Relaxed structures from a DFT study of Sn on Ga's site at the As core of the 30° Shockley partial in GaAs (F-43m)

They can include metastable forms and reference structures, such as a clean host or a free molecule. Learned potentials proposed many of the starting structures, and made any amorphous part.

The defect in the dipole's cell (As288Ga287Sn, charge -2, net moment 1 μB), relaxed in r2SCAN:
576
Lattice="21.4436 -19.6645 0.9696 20.3312 19.6645 -0.8532 0 0 16.0337" pbc="T T T"
As 12.503 9.408 -0.345
Ga 28.741 10.233 -0.301
As 17.205 6.127 -0.176
As 24.163 6.118 -0.153
Ga 26.468 6.937 -0.21
As 19.495 9.388 -0.161
As 26.441 9.388 -0.216
Ga 14.835 10.215 -0.224
Ga 21.81 10.198 -0.158
As 14.855 12.676 -0.199
Ga 24.12 13.466 -0.152
As 21.923 2.845 -0.072
Ga 17.264 3.672 -0.111
Ga 24.225 3.666 -0.098
Ga 19.522 6.933 -0.148
As 21.809 12.651 -0.122
Ga 17.186 13.485 -0.127
As 24.145 15.914 -0.077
As 17.238 15.941 -0.04
Ga 19.565 16.773 -0.007
As 12.823 -0.428 0.059
Ga 12.942 -2.878 0.215
Ga 26.86 -2.866 0.241
As 29.299 -6.941 0.419
Ga 10.701 -6.158 0.391
As 10.662 -3.719 0.358
As 31.642 -3.585 0.4
Ga 31.625 -6.068 0.506
As 8.403 -7 0.582
Ga 6.111 -2.906 0.703
Ga 33.997 -2.804 0.865
As 6.358 -0.528 1.046
Ga 4.076 0.376 1.032
As 41.194 -0.43 1.122
Ga 38.918 0.416 1.172
As 34.163 -0.362 1.283
As 4.289 2.834 1.277
Ga 6.683 3.537 1.479
Ga 34.497 3.753 1.508
As 6.69 6.044 1.486
As 34.536 6.196 1.53
Ga 9.009 6.915 1.6
Ga 11.335 10.253 1.632
As 11.412 2.806 1.74
As 32.198 2.994 1.674
As 13.696 6.123 1.738
Ga 29.919 6.996 1.661
As 29.904 9.432 1.676
Ga 13.731 3.656 1.814
Ga 27.685 3.676 1.848
As 27.632 6.131 1.785
Ga 16.02 6.937 1.812
As 16.006 9.398 1.792
As 22.966 9.378 1.841
Ga 18.329 10.207 1.841
Ga 25.275 10.192 1.798
As 25.264 12.636 1.83
As 9.253 -0.536 1.929
As 25.388 2.849 1.91
As 18.442 2.853 1.911
Ga 20.751 3.662 1.92
As 20.689 6.115 1.864
Ga 22.999 6.928 1.852
As 18.34 12.665 1.877
Ga 20.66 13.482 1.894
As 16.271 -0.416 2.04
As 23.219 -0.43 2.047
As 30.042 -0.411 1.954
Ga 11.546 0.344 2.001
Ga 18.566 0.401 2.034
Ga 25.518 0.396 2.01
As 20.705 15.936 1.976
Ga 23.023 16.77 1.96
As 18.742 -16.786 2.221
Ga 21.064 -15.966 2.206
As 14.102 -3.692 2.225
As 21.045 -3.694 2.181
Ga 16.394 -2.868 2.17
Ga 23.357 -2.883 2.193
As 21.124 -13.509 2.273
Ga 16.511 -12.667 2.312
Ga 23.451 -12.699 2.305
As 16.511 -10.217 2.322
As 23.465 -10.24 2.314
Ga 18.822 -9.409 2.292
As 18.794 -6.956 2.26
As 25.777 -6.974 2.327
Ga 14.154 -6.141 2.3
Ga 21.107 -6.148 2.259
As 28.052 -3.685 2.291
Ga 30.371 -2.823 2.325
Ga 11.881 -9.415 2.41
Ga 25.794 -9.435 2.378
As 11.855 -6.973 2.388
Ga 28.098 -6.142 2.395
Ga 9.493 -2.899 2.382
Ga 32.169 0.654 2.376
As 30.46 -10.267 2.511
As 32.794 -6.934 2.545
Ga 7.233 -6.204 2.609
As 7.226 -3.783 2.668
Ga 35.135 -6.148 2.763
As 35.184 -3.69 2.848
Ga 37.539 -2.888 2.944
As 2.828 -0.434 2.968
Ga 0.552 0.415 3.035
As 37.782 -0.435 3.159
Ga 35.504 0.369 3.252
As 35.626 2.858 3.462
Ga 33.384 7.015 3.546
As 7.914 2.767 3.559
As 10.204 6.114 3.637
Ga 10.218 3.643 3.699
Ga 31.092 3.849 3.687
As 31.061 6.263 3.671
Ga 12.521 6.954 3.72
As 12.511 9.424 3.664
Ga 28.745 10.216 3.702
As 28.849 2.86 3.84
As 17.199 6.123 3.832
Ga 26.472 6.942 3.796
As 19.493 9.386 3.847
As 26.44 9.389 3.79
Ga 14.838 10.229 3.784
Ga 21.809 10.2 3.85
As 14.851 12.69 3.811
Ga 24.122 13.473 3.85
Ga 8.264 0.307 3.937
As 21.922 2.845 3.934
As 14.937 2.854 3.851
Ga 17.254 3.666 3.894
Ga 24.223 3.662 3.909
As 24.167 6.116 3.853
Ga 19.517 6.931 3.86
As 21.81 12.653 3.885
Ga 17.182 13.492 3.884
As 24.15 15.919 3.928
As 12.773 -0.432 4.043
As 19.747 -0.422 4.046
Ga 15.07 0.4 4.012
Ga 22.047 0.392 4.036
Ga 28.914 0.379 3.978
As 17.231 15.947 3.977
Ga 19.56 16.777 3.997
As 26.63 -0.428 4.056
As 22.21 -16.791 4.203
Ga 17.592 -15.964 4.243
Ga 24.559 -15.982 4.241
As 17.567 -3.686 4.182
As 24.536 -3.707 4.225
Ga 12.929 -2.876 4.221
Ga 19.869 -2.874 4.169
As 17.653 -13.505 4.302
As 24.613 -13.52 4.309
Ga 19.969 -12.691 4.283
As 19.979 -10.234 4.296
Ga 15.352 -9.399 4.331
Ga 22.299 -9.426 4.312
As 15.321 -6.953 4.3
As 22.275 -6.969 4.276
Ga 24.597 -6.163 4.314
Ga 17.627 -6.137 4.258
Ga 26.849 -2.873 4.259
Ga 26.958 -12.73 4.415
As 26.971 -10.257 4.397
As 13.044 -10.21 4.404
As 29.303 -6.943 4.425
Ga 10.695 -6.178 4.405
As 10.659 -3.744 4.356
As 31.656 -3.586 4.405
Ga 29.298 -9.42 4.49
Ga 31.63 -6.07 4.512
As 8.4 -7.014 4.579
Ga 6.119 -2.894 4.708
Ga 34.034 -2.844 4.859
Ga 32.251 0.65 4.86
As 6.221 -0.463 5.019
Ga 3.991 0.424 4.979
As 41.16 -0.424 5.141
Ga 38.874 0.414 5.21
As 34.372 -0.43 5.279
As 4.283 2.869 5.272
Ga 6.666 3.652 5.464
Ga 34.517 3.76 5.48
As 6.672 6.118 5.475
As 34.542 6.2 5.527
As 32.235 2.975 5.636
Ga 9.011 6.922 5.613
Ga 11.335 10.255 5.643
Ga 29.915 7.003 5.702
As 29.903 9.436 5.696
As 11.447 2.832 5.751
Ga 13.754 3.675 5.833
Ga 27.677 3.68 5.827
As 13.704 6.136 5.75
As 27.628 6.135 5.794
Ga 16.026 6.944 5.823
As 16.008 9.402 5.798
As 22.969 9.38 5.848
Ga 18.331 10.208 5.848
Ga 25.279 10.198 5.805
As 25.269 12.644 5.834
As 30.241 -0.353 5.949
As 25.383 2.849 5.919
As 18.442 2.853 5.916
Ga 20.751 3.662 5.927
As 20.69 6.116 5.87
Ga 23.001 6.929 5.857
As 18.341 12.662 5.882
Ga 20.659 13.482 5.896
Ga 23.016 16.774 5.948
As 16.272 -0.416 6.029
Ga 18.569 0.4 6.028
Ga 25.482 0.395 6.044
As 20.701 15.935 5.977
As 9.401 -0.454 6.059
As 23.194 -0.432 6.065
Ga 11.662 0.392 6.069
As 18.732 -16.788 6.234
Ga 21.06 -15.968 6.22
As 14.106 -3.696 6.223
As 21.039 -3.694 6.19
Ga 16.396 -2.867 6.173
Ga 23.35 -2.883 6.203
As 21.124 -13.51 6.283
Ga 16.515 -12.662 6.316
Ga 23.455 -12.705 6.316
As 16.511 -10.214 6.328
As 23.468 -10.243 6.323
Ga 18.821 -9.406 6.299
As 18.791 -6.955 6.268
As 25.787 -6.975 6.337
Ga 14.156 -6.143 6.304
Ga 21.103 -6.147 6.267
As 28.075 -3.667 6.296
Ga 9.503 -2.885 6.348
Ga 30.399 -2.786 6.324
Ga 11.882 -9.42 6.423
Ga 25.801 -9.443 6.39
As 11.86 -6.981 6.397
Ga 28.109 -6.131 6.401
As 30.462 -10.262 6.524
As 32.792 -6.932 6.557
Ga 7.244 -6.199 6.601
As 7.242 -3.773 6.651
Ga 35.13 -6.146 6.783
As 35.17 -3.687 6.882
Ga 37.518 -2.875 6.959
As 2.826 -0.431 6.957
Ga 0.564 0.413 7.033
As 37.697 -0.415 7.205
Ga 7.364 0.278 7.208
Ga 35.407 0.45 7.335
As 7.804 2.75 7.468
As 35.605 2.909 7.48
As 10.175 6.057 7.645
Ga 33.385 6.992 7.554
Ga 10.178 3.557 7.703
Ga 31.093 3.725 7.674
As 31.082 6.175 7.669
Ga 12.497 6.926 7.729
As 12.501 9.404 7.672
Ga 28.742 10.231 7.707
As 28.82 2.881 7.839
As 17.206 6.128 7.84
Ga 26.468 6.937 7.806
As 26.441 9.388 7.796
Ga 14.832 10.213 7.792
As 14.853 12.675 7.818
Ga 24.112 13.468 7.849
Ga 28.997 0.436 7.913
As 21.922 2.845 7.944
As 14.957 2.858 7.862
Ga 17.265 3.673 7.905
Ga 24.225 3.666 7.918
As 24.163 6.118 7.863
Ga 19.522 6.933 7.869
As 19.493 9.387 7.855
Ga 21.808 10.197 7.856
As 21.804 12.648 7.89
Ga 17.182 13.484 7.887
As 24.135 15.909 7.924
As 26.697 -0.416 8.033
Ga 15.123 0.404 8.026
As 17.233 15.94 7.973
Ga 19.557 16.773 7.993
As 12.852 -0.424 8.076
As 19.733 -0.422 8.056
Ga 22.03 0.391 8.051
As 22.217 -16.793 8.211
As 17.561 -3.687 8.19
As 24.542 -3.697 8.229
Ga 12.944 -2.874 8.217
Ga 19.864 -2.874 8.178
Ga 17.589 -15.957 8.255
Ga 24.57 -15.987 8.256
As 17.65 -13.499 8.311
As 24.616 -13.525 8.326
Ga 19.966 -12.687 8.291
As 19.979 -10.23 8.304
Ga 15.348 -9.406 8.34
Ga 22.299 -9.421 8.317
As 15.318 -6.956 8.309
As 22.277 -6.964 8.282
Ga 24.6 -6.155 8.317
Ga 17.623 -6.139 8.267
As 10.668 -3.725 8.344
Ga 26.859 -2.865 8.258
Ga 26.964 -12.745 8.449
As 26.973 -10.266 8.418
As 13.043 -10.228 8.413
As 29.299 -6.94 8.436
Ga 10.705 -6.159 8.404
As 31.643 -3.584 8.417
Ga 29.295 -9.417 8.5
Ga 31.625 -6.067 8.522
As 8.406 -7.003 8.576
Ga 6.077 -2.849 8.632
Ga 33.999 -2.804 8.882
Ga 4.036 0.343 8.974
As 41.181 -0.43 9.134
As 6.262 -0.51 9.191
Ga 38.91 0.415 9.189
As 34.168 -0.362 9.302
As 4.272 2.814 9.288
Ga 6.665 3.535 9.478
Ga 34.498 3.753 9.525
As 6.684 6.044 9.5
As 34.536 6.196 9.547
Ga 9.005 6.913 9.613
Ga 11.334 10.253 9.648
As 32.199 2.994 9.691
Ga 29.92 6.995 9.677
As 29.905 9.431 9.687
As 9.366 -0.508 9.824
As 11.435 2.79 9.758
Ga 13.736 3.659 9.829
As 13.701 6.126 9.755
As 27.632 6.131 9.801
Ga 16.023 6.94 9.829
As 16.006 9.4 9.808
Ga 25.279 10.19 9.811
As 25.268 12.638 9.833
As 25.388 2.85 9.927
As 18.446 2.853 9.927
Ga 20.753 3.663 9.937
Ga 27.685 3.675 9.865
As 20.69 6.117 9.88
Ga 23.001 6.928 9.868
As 22.968 9.379 9.856
Ga 18.329 10.208 9.856
As 18.337 12.665 9.893
Ga 20.656 13.478 9.902
Ga 22.987 16.786 9.925
As 30.044 -0.41 9.971
Ga 18.575 0.401 10.049
Ga 25.515 0.396 10.026
As 20.683 15.934 9.986
As 16.285 -0.415 10.055
As 23.216 -0.43 10.063
Ga 11.611 0.318 10.059
As 18.737 -16.787 10.237
Ga 21.058 -15.965 10.218
As 14.102 -3.691 10.235
As 21.042 -3.693 10.198
Ga 16.394 -2.866 10.185
Ga 23.354 -2.883 10.21
As 21.121 -13.508 10.289
Ga 16.511 -12.666 10.329
Ga 23.448 -12.697 10.317
As 16.51 -10.216 10.339
As 23.463 -10.238 10.33
Ga 18.821 -9.408 10.308
As 18.792 -6.955 10.276
As 25.776 -6.972 10.344
Ga 14.158 -6.139 10.315
Ga 21.105 -6.147 10.275
As 28.052 -3.684 10.308
Ga 30.371 -2.822 10.342
Ga 11.883 -9.418 10.425
Ga 25.792 -9.432 10.393
As 11.86 -6.976 10.399
Ga 28.098 -6.141 10.411
Ga 9.58 -2.842 10.372
Ga 32.172 0.654 10.394
As 30.459 -10.268 10.527
As 7.306 -3.808 10.525
As 32.794 -6.933 10.562
Ga 7.251 -6.237 10.61
Ga 35.135 -6.148 10.78
As 35.186 -3.689 10.866
Ga 37.541 -2.887 10.961
As 2.8 -0.424 10.961
Ga 0.531 0.413 11.053
As 37.788 -0.435 11.183
Ga 35.508 0.369 11.274
As 35.626 2.858 11.48
As 7.928 2.786 11.552
As 10.209 6.12 11.649
Ga 33.384 7.015 11.564
Ga 10.236 3.652 11.699
Ga 31.092 3.85 11.704
As 31.06 6.264 11.688
Ga 12.525 6.958 11.733
As 12.513 9.427 11.68
Ga 28.749 10.207 11.716
Ga 8.339 0.321 11.816
As 17.202 6.125 11.848
Ga 26.472 6.94 11.812
As 26.441 9.389 11.805
Ga 14.841 10.232 11.801
As 14.853 12.693 11.829
As 14.948 2.855 11.866
As 28.849 2.86 11.857
Ga 17.26 3.67 11.911
Ga 24.223 3.662 11.926
As 24.167 6.116 11.87
Ga 19.519 6.931 11.877
As 19.492 9.385 11.863
Ga 21.807 10.192 11.865
As 21.8 12.646 11.899
Ga 24.121 13.423 11.859
Ga 17.184 13.493 11.902
As 24.03 15.884 11.938
Ga 15.112 0.403 12.042
Ga 28.914 0.379 11.994
As 21.922 2.845 11.952
As 17.232 15.949 11.996
Ga 19.56 16.781 12.015
As 12.837 -0.432 12.079
As 19.747 -0.421 12.067
As 26.629 -0.427 12.072
Ga 22.046 0.392 12.055
As 22.202 -16.792 12.217
Ga 24.55 -15.977 12.236
As 17.564 -3.685 12.2
As 24.534 -3.706 12.241
Ga 12.951 -2.877 12.244
Ga 19.867 -2.873 12.187
Ga 17.592 -15.964 12.259
As 17.653 -13.505 12.319
As 24.609 -13.517 12.323
Ga 19.969 -12.692 12.3
As 19.978 -10.234 12.314
Ga 15.351 -9.398 12.348
Ga 22.298 -9.425 12.328
As 15.321 -6.951 12.318
As 22.274 -6.969 12.293
Ga 24.596 -6.162 12.331
Ga 17.626 -6.136 12.276
Ga 26.849 -2.872 12.275
Ga 26.953 -12.726 12.424
As 26.969 -10.254 12.412
As 13.044 -10.209 12.422
As 29.303 -6.941 12.442
Ga 10.713 -6.181 12.42
As 10.678 -3.748 12.362
As 31.657 -3.585 12.422
Ga 29.298 -9.419 12.505
Ga 31.63 -6.069 12.528
As 8.414 -7.021 12.588
Sn 6.141 -2.876 12.683
Ga 34.036 -2.844 12.877
Ga 32.252 0.651 12.878
As 6.243 -0.289 12.967
Ga 3.943 0.45 12.968
As 41.173 -0.424 13.176
Ga 38.881 0.413 13.239
As 34.372 -0.43 13.298
As 4.276 2.886 13.277
Ga 6.671 3.659 13.458
Ga 34.517 3.76 13.498
As 6.672 6.124 13.484
As 34.542 6.201 13.545
Ga 9.013 6.927 13.622
As 32.235 2.976 13.653
Ga 29.915 7.005 13.72
As 29.902 9.439 13.718
Ga 11.337 10.257 13.659
As 11.452 2.837 13.76
Ga 13.761 3.677 13.845
Ga 27.677 3.681 13.844
As 13.707 6.138 13.765
As 27.628 6.135 13.811
Ga 16.028 6.946 13.839
As 16.01 9.404 13.815
Ga 25.281 10.19 13.823
As 25.383 2.85 13.936
As 18.443 2.853 13.935
Ga 20.752 3.662 13.946
As 20.691 6.116 13.888
Ga 23.002 6.928 13.874
As 22.969 9.38 13.865
Ga 18.333 10.209 13.866
As 25.268 12.641 13.857
As 18.345 12.665 13.899
Ga 20.664 13.481 13.919
As 9.423 -0.465 14.004
As 30.24 -0.353 13.965
As 20.697 15.937 14.001
Ga 23.004 16.79 14.008
As 16.282 -0.416 14.066
As 23.194 -0.432 14.084
Ga 11.68 0.397 14.064
Ga 18.576 0.401 14.057
Ga 25.482 0.395 14.061
Ga 21.06 -15.969 14.234
As 21.039 -3.694 14.208
Ga 16.398 -2.867 14.197
Ga 23.35 -2.883 14.22
As 18.733 -16.788 14.252
As 21.124 -13.511 14.302
Ga 16.515 -12.662 14.333
Ga 23.456 -12.706 14.331
As 16.511 -10.214 14.346
As 23.469 -10.244 14.341
Ga 18.821 -9.407 14.317
As 18.791 -6.955 14.286
Ga 14.16 -6.144 14.327
Ga 21.104 -6.147 14.285
As 14.108 -3.697 14.252
As 28.075 -3.667 14.312
Ga 30.399 -2.786 14.341
Ga 11.883 -9.419 14.443
Ga 25.801 -9.444 14.407
As 11.862 -6.979 14.42
As 25.787 -6.975 14.354
Ga 28.109 -6.131 14.417
Ga 9.566 -2.884 14.365
As 30.462 -10.258 14.538
As 32.793 -6.93 14.574
Ga 7.256 -6.254 14.616
Ga 35.131 -6.145 14.801
As 7.32 -3.818 14.763
As 35.172 -3.686 14.901
Ga 37.521 -2.875 14.98
As 2.89 -0.423 15.005
Ga 7.428 0.344 15.132
Ga 0.595 0.412 15.069
As 37.699 -0.416 15.227
Ga 35.407 0.451 15.354
As 7.814 2.786 15.476
As 35.606 2.91 15.498
Ga 33.384 6.993 15.571
Ga 10.19 3.579 15.707
Ga 31.092 3.726 15.691
As 10.177 6.071 15.658
As 31.081 6.176 15.687
Ga 12.501 6.931 15.743
Ga 28.996 0.436 15.929
As 14.951 2.858 15.88
As 28.82 2.881 15.856
As 26.697 -0.417 16.05
As 19.737 -0.423 16.081
Ga 15.107 0.407 16.051
Ga 22.033 0.391 16.073
As 22.223 -16.792 16.229
As 17.564 -3.689 16.211
As 24.543 -3.698 16.245
Ga 19.866 -2.875 16.198
Ga 17.591 -15.957 16.273
Ga 24.572 -15.984 16.27
As 17.65 -13.499 16.328
As 24.619 -13.524 16.344
Ga 19.967 -12.688 16.308
As 19.979 -10.231 16.321
Ga 22.3 -9.423 16.335
As 15.319 -6.958 16.33
As 22.278 -6.965 16.299
Ga 24.6 -6.156 16.334
Ga 17.624 -6.141 16.286
As 26.974 -10.269 16.435
As 13.042 -10.227 16.432
Ga 15.349 -9.407 16.358
Ga 26.968 -12.748 16.465
Ga 29.296 -9.418 16.517
